Computed values

[DFT-r2SCAN] hR24-WB3 (space group R-3m), dilute Si solute: heat of solution of Si on B's site = 2.76 eV, heat of solution of Si on B's site at saturation = 2.80 eV, change of volume by one atom of Si on B's site = 8.8 Å³, binding energy of Si on B's site with a vacancy = 2.24 eV